Within transition-state theory on rev-vdW-DF2//r²SCAN+rVV10 (no better than guessing on published processes), the initial uptake of (cyclopentadienyl)trimethoxohafnium after the inhibitor (dimethylamino)trimethylsilane (100 Pa; a layer with a one-molecule gap in each cell wherever it stays) on bare Cu(111) vs. a-SiO2 (4.1 OH/nm²) (precursor gas at 10 Pa) (remark: this method missed its lab check on sticking probabilities; first steps on ideal surfaces, not a film's selectivity; one patch of a glass that a learned potential made; the limits are for a further step that takes 1 s or no time; the slab has a lower form; this approach missed its lab check on selectivity; uptake on SiO2 is rough) is found to have a lower bound on log10 of the ratio of uptake rates, Cu(111) to SiO2, at 150 °C of -3.5, a lower bound on log10 of the ratio of uptake rates, Cu(111) to SiO2, at 250 °C of -4.7, an upper bound for the uptake rate on Cu(111) relative to that on SiO2, as log10, at 150 °C of -2.3 and an upper bound for the uptake rate on Cu(111) relative to that on SiO2, as log10, at 250 °C of -1.7.